{"compound": "YNi9In2", "space_group": "R-3m, #166", "method": "DFT (r2SCAN)", "volume per atom [Å³/atom]": 13}
{"compound": "Ba5In3", "space_group": "P4/ncc, #130", "method": "DFT (r2SCAN)", "volume per atom [Å³/atom]": 46}